Simulation summary

PBEsol run on Ag3Sn (P63/mmc), neutral N interstitial, 24-atom cell, Sn-rich finished: ΔE_f = 2.82 eV
LDA run on trigonal TiSn3S6Se2 (#156), neutral v_Se defect (site 1 of 2), 36-atom cell, from the pure elements (remark: doubtful: it includes the strain energy of another functional's geometry) finished: ΔE_f = 1.24 eV
r2SCAN+rVV10 run on Y6GaSn2 (P-62m), neutral Ga-on-Sn antisite, 27-atom cell, from the pure elements finished: ΔE_f = 0.82 eV
PBEsol run on tetragonal Na2CdGeO4 (#82), neutral v_Ge defect, 40-atom cell, from the pure elements finished: ΔE_f = 11.51 eV